crystal	space group	case	theory	remark	result
Cu	Fm3̄m	ordered alloy with Rh on 1 of 16 Cu sites, neutral Cu15Rh cell of symmetry Im-3m, in tension along [110], other stresses relaxed	PBEsol	-	σ_true at 1% tensile strain 1.58 GPa; σ_true at 2.5% tensile strain 3.44 GPa; σ_true at 5% tensile strain 5.37 GPa; σ_true at 6.2% tensile strain 5.81 GPa; σ_true at 7.5% tensile strain 5.96 GPa; σ_true at 8.8% tensile strain 5.82 GPa
MgO	Fm-3m	Li on Mg's site next to a vacancy of Mg, charge -1, spin 1, about C2v symmetry, nucleus: O with 4 Mg at 2.10 to 2.20 Å and 1 Li at 2.22 Å, with the most spin, mean of 2 alike	DD-PBE0 on HSE06 geometries	-	isotropic part of the ¹⁷O hyperfine tensor -25.9 MHz; ¹⁷O anisotropic HFCC A_aniso (A∥ = A_iso + 2A_aniso) -63.4 MHz; ¹⁷O C_Q -16.5 MHz; ∫(ρ↑ − ρ↓) dV over the atom's Voronoi cell 0.868 electrons
zinc-blende ZnS	F4̄3m	Au(Zn) center, net spin 2 μB at charge +1 and 1 μB at charge 0	DD-r²SCAN	such values missed their lab check	ΔE_rel at q = +1, initial geometry q = 0 0.26 eV; mean number of phonons emitted (Huang–Rhys factor) on relaxing in charge state +1 from the charge 0 geometry 13; effective phonon frequency ħΩ for charge state +1 in the +1/0 configuration coordinate diagram 15 meV; ΔE_rel at q = 0, initial geometry q = +1 0.27 eV; mean number of phonons emitted (Huang–Rhys factor) on relaxing in charge state 0 from the charge +1 geometry 14; effective phonon frequency ħΩ for charge state 0 in the +1/0 configuration coordinate diagram 15 meV
near-interface V_O–H complex for HfO₂/SiO₂ on Si(001) in model 2	-	2.6 Å into the amorphous SiO2 from interface 1, the upper (001) face of Si against SiO2	HSE06	one site in one model	total spin magnetic moment (q = 0) 1 Bohr magnetons; d(H–Si), shortest bond of the H atom, q = 0 1.463 Å; q_IAO(H), charge state 0 -0.17 e; peak single-atom spin from Hirshfeld population analysis, on Si, in the 0 charge state 0.67 Bohr magnetons
free-standing (001) slab of monoclinic (P21/c) ZrO₂ with 6 cation layers	-	2×1 cell, bare, doped with 2 Lu for Zr and 1 O vacancy per 54 Å² cell, dopants in the outermost cation layer	PBEsol on r²SCAN+rVV10 geometries	the same calculation in r2SCAN+rVV10 missed its lab check; the doped film is only metastable with the dopants in the middle	ΔE_seg(Lu) relative to the middle of the film, < 0 if favorable -0.369 eV per Lu
bare InAs(110)	-	etch step CH3Cl(g) → CH3 (on 1 As) + Cl (on 1 In) (CH3Cl breaking its C-Cl bond), 1.57 nm² cell	RPBE//r²SCAN+rVV10	not checked against measurements	activation barrier relative to the adsorbed reactants 0.71 eV; E(TS) − E(separated reactants) 0.74 eV; ΔE‡_rev 1.50 eV
first intermediate in the wet etching of silicon nitride by OH⁻(aq), modeled as Si-N bond breaking in the Si(NH₂)₂(OH)-NHSiH₃ cluster	-	4 further explicit waters, etchant at 1 mol/L, associative path; at this point: adduct	B3LYP-D4/C-PCM	-	length of the Si–N bond to the leaving group 1.763 Å
monoclinic HfO₂	-	Niᵢ center, net spin 1 μB at charge +1 and 0 μB at charge 0	DD-r²SCAN	a lower electronic state was found; one vibration describes it poorly; such barriers missed their lab check, and real ones can be far lower	classical electron-capture energy barrier from the crossing of the configuration-coordinate curves, initial charge +1 0.25 eV; activation barrier for capture of an electron at charge +1, Marcus model 0.06 eV